{"formula": "CuP3O8", "sg": "C2/m", "xc": "PBEsol", "atomic volume [Å3/atom]": 12.4}
{"formula": "Hf3 Ni2 Ta1", "sg": "Fmm2", "xc": "r2SCAN", "atomic volume [Å3/atom]": 17.0}
{"formula": "ordered LiCdInTe2.5Se0.5", "sg": "P1", "xc": "PBEsol", "atomic volume [Å3/atom]": 31.7}
{"formula": "Ba2 Cd1 Sb2", "sg": "Cmc21", "xc": "MACE-MPA-0 (machine-learned potential)", "atomic volume [Å3/atom]": 39.2}
{"formula": "Al1 Co4 Ti3", "sg": "Fmmm", "xc": "PBEsol", "atomic volume [Å3/atom]": 12.4}
{"formula": "As1 Lu12 P1 S8", "sg": "Amm2", "xc": "PBEsol", "atomic volume [Å3/atom]": 19.7}
{"formula": "C4 Nb1 Zr4", "sg": "I4/m", "xc": "PET-OMat-S (machine-learned potential)", "atomic volume [Å3/atom]": 14.1}
{"formula": "Fe5 Si1", "sg": "P4/mmm", "xc": "PBEsol", "remark": "doubtful: it relaxed to a cell whose proportions differ from the given one's by over 8%", "atomic volume [Å3/atom]": 10.7}